DFT results

crystal  system  functional  remark  pre-reaction adsorption energy (negative = favorable) [eV]
slab of Si(110) whose top-layer atoms are each capped with one F  etch step (*Si)SiF3 + HF(g) → *SiH + SiF4(g) (HF breaking the last Si-Si back bond; once the site has reacted with 2 F2), simulation box with 1.25 nm² in-plane area  HSE06-D3(BJ)//r²SCAN+rVV10  not checked against measurements  -0.18